Computed values

LAK predicts that a neutral N interstitial defect in hafnium diboride (HfB2) (space group P-3m1) (54-atom cell, B-rich) (remark: doubtful: it includes the strain energy of another functional's geometry) has a defect formation energy of 4.32 eV. PBEsol predicts that the (010) surface plane of FeCoNi (space group Imm2) (7.0 Å film) has a mean distance to the nearest neighbour of 2.429 Å, a distance between the film's outermost nuclei of 5.229 Å and a shortest distance between two atoms of 2.414 Å.